DFT results

gaseous TeO2(OH)⁻ (singlet, anion of: hydroxodioxotellurium) was studied in ωB97X-D3(BJ), where its Hirshfeld partial charge on tellurium equals 0.42 e, its Hirshfeld atomic charge of each terminal O bound to the Te centre equals -0.57 e and its sum of Hirshfeld atomic charges over the OH ligand equals -0.27 e.
one lead atom on free-standing monolayer 1H-MoS2 with a vacancy of one molybdenum and three of its sulfur neighbours (cut from the upper face) was studied in HSE06+rVV10 on r²SCAN+rVV10 geometries (remark: the same calculation in r2SCAN+rVV10 missed its lab check), where its binding energy at the most stable site, relative to the free atom (positive = bound) equals 3.41 eV, its energy at the penetration transition state, referenced to the free atom equals -1.86 eV, its energy at the most stable site relative to an adatom on the pristine sheet equals -2.31 eV and its ΔE_TS for passing through the sheet (ref. adatom on pristine sheet) equals -0.75 eV.
Within r²SCAN-D4//PBE0-D3(BJ), the gas-phase reaction Al(CH3CH(CH2)CH3)2(dmap) → Al(CH3CH(CH2)CH3)(dmap) + CH3CH(CH2)CH3 (dmap: 1-dimethylamino-2-propoxide) (remark: not checked against measurements) is found to have a ΔH_rxn at 298 K of 314.8 kJ mol⁻¹.
Within r²SCAN, a Ga atom (bonded to 5 O at 1.85 to 2.28 Å) in a-In–Ga–Zn–O with cation ratio In:Ga:Zn = 2:1:1 (pristine structure from quench run 4) (remark: such values missed their lab check; a learned potential made the glass) is found to have a ⁷¹Ga quadrupole coupling C_Q (eQV_zz/h) of 24.0 MHz and a quadrupolar asymmetry parameter η_Q of 0.41.